Simulation summary

We ran HSE on the oxygen vacancy near the interface between Al2O3 and In-terminated InP(001) (5.8 Å into the amorphous Al2O3 from interface 1, the upper cation-terminated (001) face of InP against Al2O3, at a site bonded to 3 Al) (remark: one site in one model; shallow levels aren't counted; a nearby site is lower; a lower state of another sort isn't counted; a lower structure may be missing) and found that its stable charge state across the InP band gap is 2 e.